Simulation summary

gaseous Al(allyl)3, name: tris(allyl)aluminium by G0W0@ωB97X-D3(BJ)//ωB97X-D3(BJ) (remark: not checked against measurements) → binding energy of occupied level 8 (counted from the highest, with levels of like energy grouped) 14.0 eV, binding energy of occupied level 9 (counted from the highest, with levels of like energy grouped) 14.4 eV, binding energy of occupied level 10 (counted from the highest, with levels of like energy grouped) 14.9 eV, binding energy of occupied level 11 (counted from the highest, with levels of like energy grouped) 15.7 eV, binding energy of occupied level 12 (counted from the highest, with levels of like energy grouped) 16.5 eV, binding energy of occupied level 13 (counted from the highest, with levels of like energy grouped) 18.3 eV